First-principles data

- Nd7ThRu8O24 [Pmm2], neutral O vacancy, O-rich: DFT-r2SCAN defect formation energy 4.3 eV
- Ag1 Al1 Mg1 Te4 Zn1 [I-4], neutral vacant tellurium site (Va(Te)), Te-rich: r²SCAN+rVV10 defect formation energy 2.9 eV
- Hf3TiO2N4 [Ibca], neutral N vacancy, N-rich: DFT-r2SCAN defect formation energy 3.5 eV
- pseudobrookite MgTi2O5, neutral vacant oxygen site (Va(O)), O-rich: DFT-r2SCAN defect formation energy 5.7 eV
- Ba1 K1 O24 Si8 Ti4 [C2/m], neutral vacant oxygen site (Va(O)), O-rich: DFT-r2SCAN defect formation energy 4.3 eV
- Rh1 Te6 Zr2 [P-3m1], neutral vacant zirconium site (Va(Zr)), Zr-rich: DFT-r2SCAN defect formation energy 4.8 eV
- GeAsSe [Pnna], neutral Se vacancy, Se-rich: HSE06+D3 defect formation energy 1.8 eV
- CsBa6Zr7O21 [R-3], neutral O vacancy, O-rich: DFT-r2SCAN defect formation energy 0.2 eV
- Hf2 N2 O1 [P1], neutral vacant hafnium site (Va(Hf)), Hf-rich: DFT-r2SCAN defect formation energy 9.7 eV
- Mg2 O6 Pb1 Zr1 [R3], neutral vacant oxygen site (Va(O)), O-rich: DFT-r2SCAN defect formation energy 2.2 eV
- Ba2 O6 Sc1 W1 [Fm-3m], neutral vacant oxygen site (Va(O)), O-rich: DFT-r2SCAN defect formation energy 6.6 eV
- HgMnTe2 [P-4m2], neutral Hg vacancy, Hg-rich: r²SCAN+rVV10 defect formation energy 1.9 eV
- Cu1 Mg1 Pd2 [P4/mmm], neutral vacant magnesium site (Va(Mg)), Mg-rich: DFT-r2SCAN defect formation energy 2.3 eV
- ordered Mg0.5Hg0.5Te [R-3m], neutral vacant mercury site (Va(Hg)), Hg-rich: r²SCAN+rVV10 defect formation energy 0.6 eV
- O6 Rb1 Ta1 Te1 [P2/c], neutral vacant oxygen site (Va(O)), O-rich: DFT-HSE06 defect formation energy 2.2 eV
- Sc3V2Mn4N3 [I4/mmm], neutral N vacancy, N-rich: DFT-r2SCAN defect formation energy 4.2 eV
- Gd16 O37 Si8 [P1], neutral vacant silicon site (Va(Si)), Si-rich: DFT-r2SCAN defect formation energy 1.4 eV
- Mo2 Na2 S3 [P-1], neutral vacant sulfur site (Va(S)), S-rich: DFT-r2SCAN defect formation energy 2.8 eV
- Hf2 N9 Ti6 W1 [R3m], neutral vacant nitrogen site (Va(N)), N-rich: DFT-r2SCAN defect formation energy 0.5 eV
- Fe2 Ni1 O8 P2 [P21/c], neutral vacant nickel site (Va(Ni)), Ni-rich: r²SCAN+U defect formation energy 1.8 eV
- Pt3Cd7 [R3], neutral Pt vacancy, Pt-rich: DFT-r2SCAN defect formation energy 1.3 eV
- As2 Os1 Pt2 Sb2 Te2 [Pbca], neutral vacant antimony site (Va(Sb)), Sb-rich: r²SCAN+rVV10 defect formation energy 3.6 eV
- Ba4Fe6O12(SeO4) [I-43m], neutral O vacancy, O-rich: r²SCAN+rVV10 defect formation energy 1.3 eV
- W8Se11S14 [P-3], neutral W vacancy, W-rich: r²SCAN+rVV10 defect formation energy 6.5 eV
- N4 Na1 Sc1 Zr2 [R-3m], neutral vacant nitrogen site (Va(N)), N-rich: DFT-PBEsol defect formation energy 3.2 eV
- Si1 Te3 Y1 [P-31m], neutral vacant tellurium site (Va(Te)), Te-rich: HSE06+D3 defect formation energy 2.7 eV
- Ag1 In1 S2 Se2 Zr1 [Imma], neutral vacant silver site (Va(Ag)), Ag-rich: DFT-r2SCAN defect formation energy 1.0 eV
- N24 O1 Te1 W6 Zn20 [P3], neutral vacant zinc site (Va(Zn)), Zn-rich: DFT-r2SCAN defect formation energy 2.5 eV
- Co2 Hf1 Si2 [I4/mmm], neutral vacant cobalt site (Va(Co)), Co-rich: DFT-r2SCAN defect formation energy 1.3 eV
- Li7 Nb1 O6 [R3], neutral vacant oxygen site (Va(O)), O-rich: DFT-r2SCAN defect formation energy 6.9 eV
- Al1 N3 Sc4 [P63/mmc], neutral vacant aluminum site (Va(Al)), Al-rich: DFT-r2SCAN defect formation energy 2.1 eV
- Ni1 O4 Sr2 [I4/mmm], neutral vacant oxygen site (Va(O)), O-rich: DFT-r2SCAN defect formation energy 0.2 eV